Computed values

- BeB2N2 in P3m1, #156: DFT-r2SCAN calculated electronic band gap 1.42 eV
- Os2Al3 in I4/mmm: r2SCAN+rVV10 magnetization M 0.00 μB/atom
- Sr2NF in R-3m, #166: DFT-r2SCAN magnetization M 0.00 μB/atom
- Tb3Ga2 in I4/mcm: DFT-r2SCAN ρ 8.12 g/cm³, energy relative to the most stable decomposition products -17 meV atom⁻¹, electronic density of states at the Fermi level N(EF) 0.45 per eV per atom